With TASK, we obtain for an O vacancy near the interface of SiO₂ on the polar faces of Al₀.₂₅Ga₀.₇₅N (interface 1, a-SiO₂ on the metal face of Al₀.₂₅Ga₀.₇₅N(0001), 1.0 Å into the SiO₂) (remark: one site in one model; shallow levels aren't counted; includes a wider rearrangement of the stack) an energetically favoured charge state with EF at the top of the Al₀.₂₅Ga₀.₇₅N valence band of 2 e and a stable charge state at the CBM of Al₀.₂₅Ga₀.₇₅N of 0.00 e. With DFT (r2SCAN), we obtain for a Si dangling-bond site backed by three N and substituted with As, near the interface of Si₃N₄ on the polar orientations of Al₀.₂₅Ga₀.₇₅N (Al₀.₂₅Ga₀.₇₅N(000-1)/a-Si₃N₄, N face, interface 2, distance 1.0 Å into a-Si₃N₄) (remark: one site in one model; shallow levels aren't counted; includes a wider rearrangement of the stack) an energetically favoured charge state with EF at the top of the Al₀.₂₅Ga₀.₇₅N valence band of 1 e and a stable charge state at the CBM of Al₀.₂₅Ga₀.₇₅N of -1 e. With TASK, we obtain for interstitial O near the Al₂O₃/Al₀.₂₅Ga₀.₇₅N(0001) interface (0.9 Å into the amorphous Al2O3 from interface 1, the Ga face, (0001), of Al0.25Ga0.75N against Al2O3, bonded to 3 Al at charge +1, bonded to 3 Al at charge -2) (remark: one site in one model; shallow levels aren't counted; the defect moves or rebonds away from this site; its depth differs with its charge) an energetically favoured charge state with EF at the top of the Al₀.₂₅Ga₀.₇₅N valence band of 1 e and a stable charge state at the CBM of Al₀.₂₅Ga₀.₇₅N of -2 e.